Crystal & Space group & System & Method & Work function [eV] \\
\hline
DyCo2Ga & Pmma & (001) surface & r2SCAN & 3.60 \\